formula & space group & system & method & remark & result \\
\hline
TaGeSi & Cmmm, no. 65 & - & r²SCAN+SOC & - & E$_{form}$ -0.2 eV per atom \\
Sn$_{3}$GeRuP$_{4}$ & P1, no. 1 & - & HSE06 & - & volume per atom 21 Å3/atom \\
K2Li2SrP2 & R-3m & - & MACE-MPA-0 (machine-learned potential) & - & lowest optical-branch frequency at the BZ center (negative for an imaginary mode) 65.90 cm⁻¹ \\
strontium yttrium oxide (Sr$_{3}$Y$_{2}$O$_{6}$) & I4/mmm, no. 139 & - & r²SCAN+D3(BJ)-ATM & - & hole effective mass m$_{h}$* harmonically averaged over directions 1.429 m_0 \\
Pd-Cu compound PdCu$_{2}$ & C2/m, no. 12 & - & PET-OMat-S (machine-learned potential) & - & lowest optical-branch frequency at the BZ center (negative for an imaginary mode) 105.7 cm⁻¹ \\
ordered GaSe$_{0.5}$S$_{0.5}$ & Cm, no. 8 & - & PBEsol+D3 & doubtful: it includes the strain energy of another functional's geometry & E$_{form}$ -0.6 eV per atom \\
calcium titanium fluoride (CaTiF$_{6}$) & Fm$\bar{3}$m, no. 225 & [110] axis strained by +2%, remaining dimensions unchanged & HSE06 & - & computed minimum direct energy gap 6.989 eV \\
calcium magnesium silicide (CaMgSi) & P6$_{3}$mc, no. 186 & - & HSE06 & doubtful: it includes the strain energy of another functional's geometry & E$_{form}$ -0.4 eV per atom \\
Ir-Ag-Cu compound IrAgCu$_{2}$ & Pmm2, no. 25 & - & HSE06 & without LO-TO splitting & top zone-centre optical mode 210 cm⁻¹ \\
LaAuAgGe2 & I-4m2 & - & PBEsol & - & C33 153.6 GPa; C44 57.57 GPa; isotropically averaged Drude plasma energy 4.490 eV; unscreened plasma energy in the basal plane 4.455 eV; c-axis unscreened plasma energy 4.559 eV; ρ × λ (directional average) 18.28 10⁻¹⁶ Ω m² \\
LaTeF & P6$_{3}$/mmc, no. 194 & - & PBEsol & doubtful & low-frequency dielectric constant 20 \\
magnesium vanadium oxide (Mg$_{2}$V$_{3}$O$_{8}$) & P6$_{3}$mc, no. 186 & - & HSE06 & doubtful: the cells may differ in a second way, such as a distortion that only some of them made, so their differences needn't come from the stated change & E$_{form}$ -2.7 eV per atom \\
Mn-Rh-Sn compound MnRh$_{2}$Sn & I4/mmm, no. 139 & - & revTPSS & doubtful: it includes the strain energy of another functional's geometry & E$_{form}$ -0.5 eV per atom \\
Ba$_{2}$SrTeO$_{6}$ & R$\bar{3}$, no. 148 & - & HSE06 & - & computed VBM–CBM gap 5.2 eV \\
Ti2Cr & Cmcm & at 8 GPa & r2SCAN & - & lowest optical-branch frequency at the BZ center (negative for an imaginary mode) 117.5 cm⁻¹ \\
ordered Sc$_{0.5}$Al$_{0.5}$N & P$\bar{4}$m2, no. 115 & -1% biaxial strain parallel to (001) & HSE06 & - & computed VBM–CBM gap 3.3 eV \\
Ti-Zn compound Ti$_{2}$Zn & P6$_{3}$/mmc, no. 194 & - & AM05 & - & volume per atom 16 Å3/atom \\
Al2SSe2 & Cc & +2% biaxial strain in the (010) plane, other dimensions held & r2SCAN & - & lowest optical-branch frequency at the BZ center (negative for an imaginary mode) 72.79 cm⁻¹; average high-frequency dielectric constant 4.864; isotropically averaged refractive index n(λ → ∞) 2.205 \\
Ga5AlN2As4 & P3m1 & - & PET-OMat-S (machine-learned potential) & - & lowest optical-branch frequency at the BZ center (negative for an imaginary mode) 38.46 cm⁻¹ \\
zirconium molybdenum nitride (ZrMoN) & P4/nmm, no. 129 & - & r2SCAN & - & room-temperature resistivity 19 μΩ·cm \\
platinum phosphide (PtP$_{2}$) & C2/c, no. 15 & - & PBEsol & - & bulk elastic modulus 145 GPa \\
titanium tantalum antimonide (TiTaSb) & I4/mmm, no. 139 & - & PET-MAD-S 1.6 (machine-learned potential) & - & E$_{form}$ -0.4 eV per atom \\
sodium calcium lutetium hydride (NaCaLuH$_{6}$) & P$\bar{6}$, no. 174 & -1.5% biaxial strain parallel to (0001) & PET-OMat-S (machine-learned potential) & - & volume per atom 11 Å3/atom \\
Ba2In2O5 & P4/mmm & - & PBEsol & - & lowest optical-branch frequency at the BZ center (negative for an imaginary mode) 55.60 cm⁻¹ \\